Task: estimate the r²SCAN result for RuCuO4 (space group Pnc2) (remark: doubtful: a missing or small moment may come from starting with too little spin, or none).
Answer: density of states within about 0.4 eV of the Fermi level 0.541 states/eV per atom

Task: estimate the PBEsol result for a Ga substitutional on Mg (GaMg) in Au3 La3 Mg2 Sn1 (space group Amm2, no. 38) (1 in 8).
Answer: density of states within about 0.4 eV of the Fermi level 0.631 states/eV per atom

Task: estimate the HSE06 result for a neutral Ga vacancy (VGa) in Ga1 Ir1 Zr4 (space group I422, no. 97) (24-atom cell).
Answer: density of states within about 0.4 eV of the Fermi level 0.820 states/eV per atom

Q: What does GAM give for a Pd substitutional on Co (PdCo) (site 2 of 4) in Co8 Hf2 Nb1 Sc1 (space group R3m, no. 160) (1 in 24)?
A: The density of states within about 0.4 eV of the Fermi level is 1.352 states/eV per atom.